{"compound": "gas-phase reaction Se(OH) → Se + OH", "method": "PBE0-D3(BJ)", "remark": "not checked against measurements", "bond dissociation energy at 298 K (as an enthalpy) [kJ/mol]": 274.5, "reaction entropy ΔSr (298 K, 1 bar) [J/(mol K)]": 108}
{"compound": "amorphous indium gallium zinc oxide with an atomic ratio of In:Ga:Zn = 3:1:2", "system": "Zn atom (bonded to 4 O at 1.90 to 2.07 Å), quenched structure 6, no defects", "method": "DFT-r2SCAN", "remark": "such values missed their lab check; a learned potential made the glass", "⁶⁷Zn quadrupole coupling C_Q (eQV_zz/h) [MHz]": 18.6, "asymmetry ηQ of the quadrupole coupling tensor": 0.80}
{"compound": "copper", "space_group": "Fm-3m", "system": "substrate-free layer, 4.95 nm thick, parallel to the (111) plane, number of atomic layers N = 24", "method": "DFT-r2SCAN", "g(EF), electronic density of states per atom at the Fermi level [states/(eV atom)]": 0.286}
{"compound": "reaction Ir(cod)Cp(g) + 13 NH3(g) → Ir(s) + 13 HCN(g) + 43/2 H2(g)", "system": "cod: 1,5-cyclooctadiene", "method": "CCSD(T) with measured sublimation enthalpies", "298 K reaction enthalpy [eV]": 21.86}
{"compound": "C", "space_group": "Fd-3m", "system": "Al on C's site next to interstitial H, charge 0, Cs symmetry", "method": "PBEsol at r2SCAN's lattice", "H–C bond length at the defect [Å]": 1.143}
{"compound": "amorphous indium gallium zinc oxide with an atomic ratio of In:Ga:Zn = 4:1:1", "system": "102 O atoms, quenched structure 4, no defects", "method": "DFT-r2SCAN", "remark": "not checked against measurements; a learned potential made the glass", "mean initial-state ΔEB(O 1s) for the 18 sites with 3 In + 1 Zn coordination (zero at the mean of all O sites) [eV]": -0.02, "average initial-state chemical shift in O 1s binding energy for the 16 sites that are 4-fold coordinated by indium, referenced to the mean over all oxygen sites [eV]": 0.08, "mean O 1s core-level binding-energy shift for the 3 sites with 1 In, 2 Ga and 1 Zn nearest neighbors (initial state, relative to the mean of all O sites) [eV]": 0.42, "mean O 1s core-level binding-energy shift for the 3 sites with 1 In, 1 Ga and 2 Zn nearest neighbors (initial state, relative to the mean of all O sites) [eV]": -0.17}
{"compound": "gaseous ZrI", "system": "name: zirconium monoiodide", "method": "CCSD(T)//ωB97X-D3(BJ)", "remark": "not checked against measurements; a ground state's spin is unsure", "IE_ad [eV]": 6.37, "AEA [eV]": 1.41}
{"compound": "HfO2:Sn (polar orthorhombic, Pca2_1) with Sn on 3.12% of cation sites and 3.12% of O sites vacant, the vacancies uncompensated", "system": "σ = 0, Hf31SnO62 SQS (one configuration), homogeneous P reversal through Pbcm, O anions traversing the metal planes", "method": "DFT-r2SCAN", "remark": "not checked against measurements", "energy barrier to polarisation reversal, ΔEb [meV per formula unit]": 183.5, "energy offset of the reversed-polarization state from the starting state, without dopant migration [meV per formula unit]": 38.2, "half of the polarisation reversal 2P_s along the c-axis [μC/cm²]": 71.0}
{"compound": "one Au atom on free-standing pristine monolayer 1T-PtSe2", "method": "RPBE on r2SCAN+rVV10 geometries", "remark": "not checked against measurements", "energy barrier for passing through the monolayer from the landing site [eV]": 2.70}
{"compound": "amorphous indium gallium zinc oxide with an atomic ratio of In:Ga:Zn = 1:1:2", "system": "O atom (of a hydroxyl; neighbours Zn at 2.08 Å (which has 5 O), Zn at 2.10 Å (4 O), In at 2.35 Å (3 O); H at 0.969 Å; 0.97 Å from the defect) at interstitial H (charge -1; as a hydroxyl; nearest metals Zn at 2.3 Å, Zn at 2.5 Å, Zn at 2.6 Å, In at 2.9 Å and Zn at 2.9 Å)", "method": "LAK on r2SCAN geometries", "remark": "such values missed their lab check; a learned potential made the glass; it may ionize in a larger cell; metals trap two of the electrons, and in HSE06 such forms are almost never as stable as charge +1; includes a lasting rearrangement of the glass", "¹⁷O quadrupolar coupling constant C_Q [MHz]": -7.09, "asymmetry ηQ of the quadrupole coupling tensor": 0.40}
{"compound": "amorphous In-Ga-Zn oxide (In:Ga:Zn = 3:2:1)", "system": "In atom (bonded to 6 O; 2.70 Å from the defect) at an O vacancy holding two H (charge +2; as one H on metal and a hydroxyl; the missing O was bonded to 2 In, 1 Ga and 1 Zn; nearest metals Ga at 1.9 Å, Zn at 2.4 Å, In at 2.7 Å, In at 3.0 Å and In at 3.7 Å)", "method": "DFT-r2SCAN", "remark": "such values missed their lab check, which had only other elements; a learned potential made the glass; the sign means little, as η is near 1", "¹¹⁵In NMR quadrupolar coupling parameter C_Q [MHz]": -245, "asymmetry ηQ of the quadrupole coupling tensor": 0.97}
{"compound": "gaseous WCl5(NCO)⁺", "system": "doublet, cation of: pentachloro(isocyanato)tungsten", "method": "ωB97X-D3(BJ)", "θ_max(Cl–W–N) [deg]": 169}
{"compound": "clean tungsten (110) surface", "system": "(cyclopentadienyl)tris(dimethylamido)hafnium adsorbed on a full inhibitor layer of butyl(dimethylamino)dimethylsilane (bound by SiMe2(nBu)(NMe2) → SiC8H20N* + ½ H2; 2.0 per nm²), less one molecule per cell,, 1.48 nm² supercell", "method": "optB88-vdW//r2SCAN+rVV10", "remark": "not checked against measurements; it binds more strongly between the inhibitors", "adsorption energy of the intact molecule, negative when bound [eV]": -1.17}
{"compound": "adsorbate-free Rh(111)", "system": "surface Rh atom (bonded to 9 Rh, and to Si of the adsorbate; 0.1 Å above the adsorbate-free surface's top heavy atom; one of 2 alike) beside reacted SiH2I2 (split into SiH (on Rh), H (on Rh) and 2 × I (on Rh)), adsorbate coverage of 1.01 per nm²", "method": "r2SCAN ΔSCF on r2SCAN+rVV10 geometries", "remark": "its lab check passed, but had no case like this; other products may be lower", "Rh 3d5/2 BE (vs. EF, one-point calibration to experiment) [eV]": 306.82, "ΔBE(Rh 3d5/2) vs. the substrate peak [eV]": -0.40, "ΔBE_initial(Rh 3d5/2) vs. substrate peak [eV]": -0.60, "ΔBE_final(Rh 3d5/2) vs. substrate peak [eV]": 0.20}
{"compound": "clean Si(001)-2×1, strained by +1.5% in its plane", "system": "reaction SiH3CH3(g) → SiH2CH3* + H* (dissociative adsorption) at the two atoms of one dimer (bare Si and bare Si), 2.44 nm² cell", "method": "HSE06-D3(BJ)//r2SCAN+rVV10", "remark": "r2SCAN+rVV10 missed its lab check on barriers", "activation barrier from the adsorbed state [eV]": 0.24, "ETS relative to separated reactants [eV]": -0.43, "reverse barrier height Eb,rev [eV]": 2.01}
{"compound": "monoclinic HfO2", "space_group": "P21/c", "system": "interstitial H next to interstitial O, in its lowest form at each charge", "method": "DD-r2SCAN", "remark": "not checked against measurements", "P_min (q = -1, EF at VBM), lowest principal value of the elastic dipole tensor Pij (P > 0 for expansion) [eV]": 3.5, "middle eigenvalue of the elastic dipole tensor, charge state -1, EF at the valence band maximum (positive for lattice expansion) [eV]": 6.3, "highest principal component of the elastic dipole tensor, P_max (charge state -1, Fermi level at the valence band maximum, positive for expansion of the host) [eV]": 11.8}
{"compound": "β-Si3N4(0001) with 6.0 NH2 and 6.0 NH per nm²", "system": "band of the bend of NH bonded to two Si (one mode per cell) at the reacting site after the step N-MoF5* + NH3 → N-MoF4(NH2)* + HF (earlier: MoF6 binds at N-H and loses F as HF; one surface proton had also moved), 1.5 nm² cell", "method": "rev-vdW-DF2", "remark": "not checked against measurements; the product may have lower forms", "absolute IR intensity A per cell (E-field perpendicular to the surface) [km/mol]": 3.2}
{"compound": "gas-phase reaction GeMe3(NEtMe) → GeMe2(NEtMe) + Me", "method": "a collision-limit estimate on ωB97M-V//PBE0-D3(BJ)", "remark": "not checked against measurements", "log10 of the upper limit to the high-pressure-limit rate constant (s⁻¹) at 200 °C": -17.0, "log10 of the upper limit to the high-pressure-limit rate constant (s⁻¹) at 300 °C": -10.8, "log10 of the upper limit to the high-pressure-limit rate constant (s⁻¹) at 400 °C": -6.5}
{"compound": "OH⁻ + Ga DEA channel of gaseous Ga(OH)", "method": "B2GP-PLYP-D3(BJ)//ωB97X-D3(BJ)", "remark": "not checked against measurements", "thermodynamic threshold energy at 0 K [eV]": 2.96}
{"compound": "(0001)-oriented LaF3 surface", "system": "reaction La* + 3 F* + 3 CH3COOH(g) → La vacancy + La(CH3COO)3(g) + 3 HF(g) at a top La atom (originally bonded to 9 F), 1.33 nm² surface cell", "method": "RPBE//r2SCAN+rVV10", "remark": "r2SCAN+rVV10 missed its lab check on which materials etch", "overall ΔE per removed atom [eV]": 3.28}
{"compound": "formation of SiH2(CH2CH3)(N(CH3)2) and AlH(C2H5)2 from SiH3N(CH3)2 and Al(C2H5)3 by gas-phase ligand exchange", "method": "ωB97M-V//ωB97X-D3(BJ)", "remark": "not checked against measurements", "298 K activation enthalpy for the singlet channel measured from the separated-reactant asymptote [kJ/mol]": 43.5}
{"compound": "bulk Si (Fd-3m) containing Al_Si defects at a site fraction of 1.85% (9.2×10²⁰ cm⁻³)", "system": "periodic neutral impurities, r2SCAN lattice of the undoped host, spin-orbit coupling neglected", "method": "DFT-r2SCAN", "remark": "the same calculation in HSE06 missed its lab check", "calculated energy gap change due to doping, between the band edges of host character [eV]": -0.101}
{"compound": "am-InGaZnO4", "system": "O atom (bonded to 2 In, 1 Ga and 1 Zn; to 1 In, 1 Ga and 1 Zn without the defect; 3.87 Å from the defect) at an O vacancy holding one H (charge -1; as H on metal; the missing O was bonded to 2 In and 2 Zn; nearest metals Zn at 1.6 Å, Zn at 2.2 Å, In at 2.3 Å, In at 2.6 Å and Zn at 3.1 Å)", "method": "DFT-r2SCAN", "remark": "such values missed their lab check; a learned potential made the glass; it may ionize in a larger cell; metals trap two of the electrons, and in HSE06 such forms are almost never as stable as charge +1; includes a lasting rearrangement of the glass", "¹⁷O quadrupolar coupling constant C_Q [MHz]": 3.52, "asymmetry ηQ of the quadrupole coupling tensor": 0.27}
{"compound": "decomposition of surface-bound cyclo[CH(SiI3)CHCHCHCH] to surface cyclopentadienyl and surface SiI3 on Mo3Si(110) terminated by Si", "method": "r2SCAN+rVV10//rev-vdW-DF2", "remark": "the same calculation in rev-vdW-DF2 missed its lab check", "reaction barrier measured from the adsorbed reactant [eV]": 0.65, "transition-state energy referenced to the vapour-phase reactant [eV]": -1.66}
{"compound": "amorphous In-Ga-Zn oxide (In:Ga:Zn = 2:1:2)", "system": "O atom (bonded to 1 In and 3 Zn; 3.65 Å from the defect) at an O vacancy (charge +2; the missing O was bonded to 2 In and 2 Zn; nearest metals In at 2.4 Å, Zn at 2.7 Å, In at 2.8 Å, Zn at 3.2 Å and In at 3.6 Å)", "method": "DFT-r2SCAN", "remark": "such values missed their lab check; a learned potential made the glass; includes a lasting rearrangement of the glass", "¹⁷O quadrupolar coupling constant C_Q [MHz]": 2.81, "asymmetry ηQ of the quadrupole coupling tensor": 0.64}
{"compound": "non-crystalline silicon oxycarbide containing 9 atom % C but no H (simulation cell Si42C10O64)", "system": "reaction Si-O + H2 → Si-H + H-O of one molecule with one Si-O bond, attack on Si bonded to 4 O, cleaving one typical 1.61 Å bond to O that bridges 2 Si at 129°", "method": "PBE0-D3(BJ) on r2SCAN+rVV10 geometries", "remark": "the same calculation in r2SCAN+rVV10 missed its lab check on reaction energies; the glass is a bond-switching model; the attacked bond doesn't fully break", "reaction energy relative to the gas-phase molecule and the pristine glass (negative = exothermic) [eV]": 1.35}
{"compound": "elementary step CH4* + * → CH3* + H* on θ-CuAl2(001) with Al termination", "method": "RPBE//rev-vdW-DF2", "reaction barrier measured from the adsorbed reactant [eV]": 1.61, "transition-state energy referenced to the vapour-phase reactant [eV]": 1.65}
{"compound": "the gas-phase reaction Ti(N(CH3)2)4 + cyclo[CH2SiH2CH2SiH2] → Ti(CH2SiH2CH2SiH2N(CH3)2)(N(CH3)2)3", "system": "second reactant: a molecular model of a carbosilane ring of two Si; surface modeled: a low-k organosilicate", "method": "ωB97M-V//ωB97X-D3(BJ)", "remark": "not checked against measurements; another of the model's groups binds in the highest saddle, which may lie too low", "298 K activation enthalpy for the singlet channel measured from the separated-reactant asymptote [kJ/mol]": 61.7}
{"compound": "an isolated pair of neutral Be and Al atoms", "system": "lowest electronic state found, relative to the separate atoms", "method": "scalar-relativistic Hartree-Fock", "remark": "not checked against measurements", "V(r = 0.25 Å) [eV]": 860.5, "V(r = 0.3 Å) [eV]": 617.3, "V(r = 0.35 Å) [eV]": 450.2, "V(r = 0.4 Å) [eV]": 331.3, "V(r = 0.45 Å) [eV]": 246.0, "V(r = 0.5 Å) [eV]": 184.8}
{"compound": "a free-standing (001) film of 6 cation layers cut from tetragonal (P42/nmc) ZrO2", "system": "indexed on a 3.6 × 3.6 × 5.2 Å cell, with 1 H2O taken up on each face per 26 Å² cell", "method": "r2SCAN on r2SCAN+rVV10 geometries", "remark": "not checked against measurements; the film left that phase as it relaxed, and what it became depends on the search; sensitive to the arrangement of H", "magnitude of the vacuum-level step across the film [eV]": 0.00}
{"compound": "amorphous In-Ga-Zn oxide (In:Ga:Zn = 1:4:1)", "system": "O atom (bonded to 1 In and 2 Ga; 3.56 Å from the defect) at interstitial H (charge -1; as H on metal; nearest metals Ga at 1.6 Å, Ga at 2.9 Å, Ga at 3.1 Å, In at 3.2 Å and In at 3.2 Å)", "method": "DFT-r2SCAN", "remark": "such values missed their lab check; a learned potential made the glass; usually not the lowest form at this charge; includes a lasting rearrangement of the glass", "¹⁷O quadrupolar coupling constant C_Q [MHz]": 4.42, "asymmetry ηQ of the quadrupole coupling tensor": 0.56}
{"compound": "amorphous TiO2 film surface with an areal OH density of 4.1/nm²", "system": "reaction [C4H10O3P]H* + HfCl4 → [C4H10O3P]HfCl3* + HCl at a full inhibitor layer of butylphosphonic acid (bound by BuPO3H2 + OH* → PC4H10O3* + H2O; 3.4 per nm²), 1.46 nm² supercell", "method": "HSE06-D3(BJ)//r2SCAN+rVV10", "remark": "not checked against measurements; one patch of a glass that a learned potential made", "overall energy change of reaction from isolated reactants to isolated products [eV]": -0.86}